Computed values

We ran DFT-r2SCAN on AgGaP4Sn2 [I-4] (temperature: 300, grain: 50) and found that its κL along c at 300 K (r2SCAN-BTE) is 13.96 W/(m K) and its r2SCAN lattice thermal conductivity for 50 nm grains normalized to the bulk value at 300 K is 26 %.

When Cu2HgSiTe4 [I-4] (temperature: 300) is calculated with DFT-r2SCAN, the κL along c at 300 K (r2SCAN-BTE) is 1.62 W/(m K).